Computed values

formula & space group & method & result \\
\hline
tetragonal ZnCd$_{3}$Te$_{4}$ & #121 & r2SCAN & powder d 54.9 pm/V; largest d with pump and harmonic polarised alike 75.1 pm/V; Miller ratio 0.191 pm/V \\
trigonal GaInCaF$_{6}$ & #149 & r2SCAN & powder d 0.16 pm/V; largest d with pump and harmonic polarised alike 0.23 pm/V; Miller ratio 0.055 pm/V \\
trigonal Mo$_{2}$WS$_{6}$ & #156 & r2SCAN & powder d 4.45 pm/V; largest d with pump and harmonic polarised alike 6.49 pm/V; Miller ratio 0.005 pm/V \\
Ag3PSe4 & Pmn21 & r2SCAN & powder d 14.4 pm/V; largest d with pump and harmonic polarised alike 21.6 pm/V; Miller ratio 0.038 pm/V \\
ScNbIr2Sb2 & Pmn21 & r2SCAN & powder d 33.0 pm/V; largest d with pump and harmonic polarised alike 48.2 pm/V; Miller ratio 0.010 pm/V \\
orthorhombic CsB$_{3}$O$_{5}$ & #19 & r2SCAN & powder d 0.97 pm/V; largest d with pump and harmonic polarised alike 1.33 pm/V; Miller ratio 0.326 pm/V \\
NH4TiOF3 & Pma2 & r2SCAN & powder d 2.06 pm/V; largest d with pump and harmonic polarised alike 3.60 pm/V; Miller ratio 0.198 pm/V \\
BeSnN2 & Pna21 & r2SCAN & powder d 2.02 pm/V; largest d with pump and harmonic polarised alike 3.36 pm/V; Miller ratio 0.016 pm/V \\
trigonal CsNO$_{2}$ & #152 & r2SCAN & powder d 0.14 pm/V; largest d with pump and harmonic polarised alike 0.21 pm/V; Miller ratio 0.049 pm/V \\
tetragonal NH$_{4}$AgMoS$_{4}$ & #82 & r2SCAN & powder d 29.0 pm/V; largest d with pump and harmonic polarised alike 39.6 pm/V; Miller ratio 0.298 pm/V \\
Y2WO6 & P212121 & r2SCAN & powder d 0.19 pm/V; largest d with pump and harmonic polarised alike 0.27 pm/V; Miller ratio 0.005 pm/V \\
luzonite AlGa$_{3}$As$_{4}$ & - & r2SCAN & powder d 65.9 pm/V; largest d with pump and harmonic polarised alike 90.1 pm/V; refractive index 3.257; Miller ratio 0.074 pm/V \\
tetragonal BeCd$_{4}$Te$_{5}$ & #82 & r2SCAN & powder d 42.9 pm/V; largest d with pump and harmonic polarised alike 58.6 pm/V; Miller ratio 0.159 pm/V \\
tetragonal Zn$_{2}$CdMgSe$_{4}$ & #121 & r2SCAN & powder d 13.7 pm/V; largest d with pump and harmonic polarised alike 18.7 pm/V; Miller ratio 0.126 pm/V \\
monoclinic MoBa$_{2}$O$_{3}$F$_{4}$ & #9 & r2SCAN & powder d 3.33 pm/V; largest d with pump and harmonic polarised alike 7.17 pm/V; Miller ratio 0.362 pm/V \\
tetragonal AlInAg$_{2}$Te$_{4}$ & #82 & r2SCAN & powder d 82.1 pm/V; largest d with pump and harmonic polarised alike 112 pm/V; Miller ratio 0.190 pm/V \\